Simulation summary

ZrCrAs in Pnma; HSE06 hybrid DFT; total magnetic moment per atom: 0.0 μ_B/atom